Computed values

According to r2SCAN meta-GGA, Ta substituting for Ti in gamma-TiCu in P4/nmm (1 in 16) has a substitution energy of 0.3 eV.
According to HISS, Zr_Sc in YScCu2Ga2 in P-3m1, trigonal (1 of 6 replaced) has a near-Fermi-level density of states (DOS, window half-width ≈ 0.4 eV) of 0.354 states/eV per atom.
According to HSE06 hybrid DFT, the (001) surface of CsTiTe2 in C2/c (11.8 Å film) has an electron affinity χ of 3.9 eV.
At the DFT (PBEsol) level, the (100) surface of CaAg2SnS4 in I-42m (12.2 Å film) shows an electron affinity χ of 4.2 eV.